a-InGaZnO (In:Ga:Zn = 4:1:1), O atom (bonded to 2 In and 2 Zn at 1.95 to 2.20 Å), quenched sample no. 6, free of defects / LAK on r2SCAN geometries (remark: such values missed their lab check; a learned potential made the glass; the sign means little, as η is near 1) / oxygen-17 quadrupolar coupling C_Q 1.85 MHz
amorphous In-Ga-Zn oxide (In:Ga:Zn = 1:2:1), O atom (bonded to 1 In and 3 Zn; 2.78 Å from the defect) at interstitial H (charge -1; as a hydroxyl; nearest metals Ga at 2.2 Å, Zn at 2.4 Å, Zn at 2.5 Å, Ga at 2.5 Å and Zn at 2.6 Å) / r²SCAN (remark: such values missed their lab check; a learned potential made the glass; metals trap two of the electrons, and in HSE06 such forms are almost never as stable as charge +1; includes a lasting rearrangement of the glass) / oxygen-17 quadrupolar coupling C_Q -1.90 MHz / quadrupolar asymmetry parameter η_Q 0.70